Computed values

HSE06 run on zinc-blende Si₀.₅Ge₀.₅ (F4̄3m), germanium vacancy, an ordered alloy, charge -3, spin 1/2, about C2v symmetry, nucleus: Ge with 4 Si at 2.40 to 2.43 Å, 6.51 Å from the atom with the most spin, mean of 2 alike (remark: a lower, rearranged state exists; the state is in doubt; the isotropic part lacks core polarization) finished: ⁷³Ge principal hyperfine coupling constant of smallest magnitude = -3.94 MHz, intermediate-magnitude principal value of the ⁷³Ge hyperfine tensor = -4.09 MHz, largest-magnitude principal value of the ⁷³Ge hyperfine tensor = -6.85 MHz
HSE06 run on germanium-I, vacancy, at the measured lattice, charge -1, spin 1/2, about Cs symmetry, nucleus: Ge with 4 Ge at 2.45 to 2.47 Å, 4.21 Å from the atom with the most spin (remark: probably depends on the cell's size; sensitive to the k-mesh; rough, as it's sensitive to the k-mesh; the isotropic part lacks core polarization) finished: ⁷³Ge principal hyperfine coupling constant of smallest magnitude = -7.32 MHz, intermediate-magnitude principal value of the ⁷³Ge hyperfine tensor = -7.49 MHz, largest-magnitude principal value of the ⁷³Ge hyperfine tensor = -13.8 MHz
HSE06 run on α-quartz GeO2 (P3121), vacancy of Ge, charge -3, spin 1/2, about C1 symmetry, nucleus: Ge with 4 O at 1.73 to 1.77 Å, 1.77 Å from the atom with the most spin (remark: this charge is never the stable one; the isotropic part lacks core polarization) finished: ⁷³Ge principal hyperfine coupling constant of smallest magnitude = 26.3 MHz, intermediate-magnitude principal value of the ⁷³Ge hyperfine tensor = 27.2 MHz, largest-magnitude principal value of the ⁷³Ge hyperfine tensor = 28.3 MHz
HSE06 run on alpha-Al2O3 (R-3c), Ge on Al's site next to a vacancy of Al, charge -1, spin 1/2, about C1 symmetry, nucleus: Ge with 6 O at 1.84 to 1.95 Å, part of the defect, 5.46 Å from the atom with the most spin (remark: the isotropic part lacks core polarization) finished: ⁷³Ge principal hyperfine coupling constant of smallest magnitude = 0.10 MHz, intermediate-magnitude principal value of the ⁷³Ge hyperfine tensor = 0.15 MHz, largest-magnitude principal value of the ⁷³Ge hyperfine tensor = 0.15 MHz